DFT (r2SCAN) gives a neutral O interstitial in Sc3Ir2Sn (P4/mmm) (24-atom cell, from the pure elements) a formation energy E_f of -3.41 eV. OFR2 gives a neutral Pb vacancy defect in PbNbO3 (Pm-3m, #221) (40-atom cell, chemical potentials of the pure elements) (remark: doubtful: it includes the strain energy of another functional's geometry) a formation energy E_f of -1.52 eV. r²SCAN+rVV10 gives a neutral K vacancy defect (4-fold site) in alpha-K3NiO2 (24-atom cell, chemical potentials of the pure elements) (remark: doubtful: it includes the strain energy of another functional's geometry) a formation energy E_f of 1.04 eV. DFT-PBEsol predicts that a neutral native Br interstitial in Cs2SrMnBr6 (P-3m1, #164) (30-atom cell, chemical potentials of the pure elements) has a formation energy E_f of -0.40 eV. TM predicts that a neutral Si vacancy defect (site 2 of 7) in GeSi7C2 (R3m, #160) (30-atom cell, chemical potentials of the pure elements) (remark: doubtful: it includes the strain energy of another functional's geometry) has a formation energy E_f of 1.74 eV. SCAN gives a neutral Sr-on-Cs antisite (14-fold site) in Cs2Sr2AsSb (P4mm) (24-atom cell, from the pure elements) (remark: doubtful: it includes the strain energy of another functional's geometry) a formation energy E_f of 1.10 eV. DFT-PBEsol predicts that a neutral C vacancy (site 3 of 4) in Ge7Si3C4 (Cm) (42-atom cell, from the pure elements) has a formation energy E_f of 0.23 eV. PET-OMat-S+D3(BJ) (machine-learned potential) gives a neutral Ga vacancy defect (site 1 of 4) in In3Ga4AlSb8 (Cm, #8) (48-atom cell, chemical potentials of the pure elements) a formation energy E_f of 1.93 eV. r²SCAN+SOC gives a neutral Al vacancy (site 3 of 3) in WAl3 (Pmm2) (32-atom cell, Al-rich) a formation energy E_f of 2.12 eV. BEEF-vdW gives a neutral In vacancy defect in BaAuIn2Ge (I4mm, #107) (25-atom cell, chemical potentials of the pure elements) (remark: doubtful: it includes the strain energy of another functional's geometry) a formation energy E_f of 0.47 eV. DFT-PBEsol gives a neutral Ag vacancy in Na4Ag2SbBi (Amm2) (32-atom cell, from the pure elements) a formation energy E_f of 0.79 eV. rVV10 predicts that a neutral Te vacancy (site 2 of 2) in WMoS2Te2 (P-3m1) (48-atom cell, from the pure elements) has a formation energy E_f of 1.62 eV. DFT (LDA) gives a neutral O vacancy defect (site 4 of 4) in CaSb2O4 (C2/m, #12) (28-atom cell, chemical potentials of the pure elements) (remark: doubtful: it includes the strain energy of another functional's geometry) a formation energy E_f of 4.39 eV. optB88-vdW gives a neutral Ga vacancy defect in GaAl5As2Sb4 (P3m1, #156) (48-atom cell, chemical potentials of the pure elements) (remark: doubtful: it includes the strain energy of another functional's geometry) a formation energy E_f of 1.54 eV. DFT-PBEsol gives a neutral Se vacancy defect (site 1 of 2) in Cr4BiSe8 (R-3m, #166) (26-atom cell, chemical potentials of the pure elements) a formation energy E_f of 1.39 eV. MACE-MPA-0 (machine-learned potential) gives a neutral Au vacancy (site 2 of 2) in CrAu3 (I4/mmm) (32-atom cell, Au-rich) a formation energy E_f of 0.86 eV. r²SCAN+D4 gives a neutral Cs vacancy (next to 4 As, 4 Ca, 4 Cs and 2 P) in Cs2Ca2PAs (P4mm) (48-atom cell, from the pure elements) a formation energy E_f of 2.18 eV. MACE-MPA-0 (machine-learned potential) predicts that a neutral Pt-on-Al antisite in MgPt6Al (P4/mmm, #123) (32-atom cell, chemical potentials of the pure elements) has a formation energy E_f of 2.75 eV. r²SCAN+SOC predicts that a neutral N interstitial in Mg14GaSn (P-6m2) (32-atom cell, from the pure elements) (remark: doubtful: it includes the strain energy of another functional's geometry) has a formation energy E_f of -1.67 eV. DFT-PBEsol predicts that a neutral C interstitial in Mg8ScPt6 (R-3, #148) (30-atom cell, chemical potentials of the pure elements) has a formation energy E_f of 2.61 eV. DFT (r2SCAN) predicts that a neutral Ar interstitial in Ba2Sr2Pd (P4/mmm, #123) (30-atom cell, chemical potentials of the pure elements) has a formation energy E_f of 1.11 eV. DFT-PBEsol predicts that a neutral Y-on-Sc antisite (site 1 of 3) in YSc3Cu4 (P4/mmm, #123) (32-atom cell, chemical potentials of the pure elements) has a formation energy E_f of 0.29 eV. optPBE-vdW gives a neutral C vacancy defect (next to 3 Mo and 3 W) in W3MoC4 (P-6m2, #187) (32-atom cell, chemical potentials of the pure elements) a formation energy E_f of 2.56 eV. DFT (r2SCAN) gives a neutral Ba vacancy in BaZnGa2Al (I-4m2) (25-atom cell, from the pure elements) a formation energy E_f of 3.46 eV.